## RbZn4As3 [P4/mmm], +1.5% biaxial strain in the (001) plane
DFT-PBE results
lowest optical phonon at the zone centre (negative if imaginary): 30.36 cm⁻¹

## ordered Ba₀.₅Sr₀.₅TiO₃ [#38], +3% biaxial strain in the (001) plane
DFT (LDA) results
lowest optical phonon at the zone centre (negative if imaginary): -220.3 cm⁻¹
mean electronic relative permittivity: 6.253
long-wavelength refractive index (mean over directions): 2.501
experiment: Ba0.5Sr0.5TiO3 (alloy, Pm-3m): electronic permittivity = 5.72 (298 K, square of refractive index, film deposited at 40% OMR, refractive index squared), refractive index = 2.37 (film, at 600 nm, 298 K)

## Ga2AlP3 [P3m1], on the lattice of Ga2AlAs3
PET-OMat-S (machine-learned potential) results
lowest optical phonon at the zone centre (negative if imaginary): 76.75 cm⁻¹

## ordered Sc₀.₄In₀.₂Al₀.₄N [#166], +1% uniaxial strain along [0001]
MACE-MPA-0 (machine-learned potential) results
lowest optical phonon at the zone centre (negative if imaginary): 93.65 cm⁻¹